Computed values

| Formula | Symmetry | Functional | Remark | Result |
|---|---|---|---|---|
| LaNiSn2 | Cmcm, No. 63 | r2SCAN | - | D_calc 7.67 g/cm^3; formation energy with respect to competing phases -25 meV/atom; cohesive energy E_c 4.47 eV/atom; DOS at the Fermi level 0.47 per eV per atom |
| (001) Nd4O4Se3 surface | Amm2, No. 38 | r2SCAN | - | E_surf 0.85 J m⁻² |
| Si: silicon with 3 N added and 1 Si removed, in charge state +1, structure b23367 | - | r2SCAN | - | energy change from the start -1.79 eV |
| Na3PO4 | R3c, No. 161 | r2SCAN | - | magnetic moment per atom 0.00 μ_B/atom |
| AlGeS | R-3m, No. 166 | r²SCAN+D4 | - | D_calc 3.28 g/cm^3 |
| K2Mg2Te3 | I-4m2, No. 119 | r²SCAN+rVV10 | - | D_calc 3.51 g/cm^3; formation energy with respect to competing phases 69 meV/atom; cohesive energy E_c 2.96 eV/atom |
| SrSc2Rh3 | Cmcm, No. 63 | a learned potential, which relaxed it where DFT didn't | - | MLIP-relaxed volume 18.76 Å³/atom; formation energy after relaxation with a machine-learned potential only -0.673 eV/atom; E_hull (ML potential only, no DFT relaxation) 105 meV/atom |
| Sr5Ni3Ga2O14 | C2, No. 5 | r2SCAN | - | D_calc 5.57 g/cm^3; formation energy with respect to competing phases 46 meV/atom; cohesive energy E_c 5.00 eV/atom |
| (100) CaRhSi surface | P21/c, No. 14 | r2SCAN | - | E_surf 0.72 J m⁻² |
| LaIrZnGeSb | P4/nmm | r2SCAN | - | E_form -0.74 eV/atom |
| Na2Sn(OH)6 | R-3 | PET-MAD corrected by r²SCAN+rVV10, by classical dynamics | an upper limit | log₁₀ of the sodium self-diffusion coefficient (or its upper limit) from molecular dynamics with a DFT-corrected interatomic potential at 600 K with 2% of Na sites vacant -7.36 cm²/s; log Na-ion conductivity (or upper bound) at 600 K with 2% Na vacancies -2.75 log₁₀ of S/cm |
| RbLi4Pb2Cl13 | P1, No. 1 | r²SCAN+rVV10 | - | D_calc 3.39 g/cm^3; formation energy with respect to competing phases 39 meV/atom; cohesive energy E_c 3.07 eV/atom |
| (0001) W2BS2 surface | P63/mmc, No. 194 | r2SCAN | - | WF 5.85 eV |
| NaBa2MoO6 | Fm-3m | r²SCAN+U | - | E_form -2.43 eV/atom |
| In2TeO6 | P321, No. 150 | HSE06+D3 | - | magnetic moment per atom 0.00 μ_B/atom |
| RbNaTiO3 | Cmcm, No. 63 | r2SCAN | - | E_form -2.67 eV/atom |